We ran PBEsol on SrRh2B2 in I4/mmm and found that its intrinsic resistivity at 300 K is 22.7 μΩ cm.
When the La-Cu-Zn compound LaCuZn4 in #187 is calculated with r²SCAN, the intrinsic resistivity at 300 K is 23.2 μΩ cm.